Simulation summary

| crystal | symmetry | system | functional | energy relative to the unstrained cell [meV/atom] | mean in-plane stress, positive in tension [GPa] |
|---|---|---|---|---|---|
| Mg2Si | Fm-3m | -2.25% biaxial strain in the (001) plane, other dimensions held | SevenNet-l3i5 (machine-learned potential) | 9.381 | -3.267 |
| alpha-Mg | - | (0001) plane strained biaxially by +3% | PET-OMAD-S (machine-learned potential) | 8.749 | 1.953 |